Sn→Al substitution (Sn in place of Al) at the Σ3 (112)[11̄0] symmetric tilt GB in CsCl-structure RuAl, solute concentration at the boundary of 1 atom/0.87 nm²
functional: r2SCAN
remark: not checked against measurements; the host has moments that may be an artifact
segregation energy at the most stable site, relative to a substitutional site in bulk RuAl (negative = favorable segregation): -0.08 eV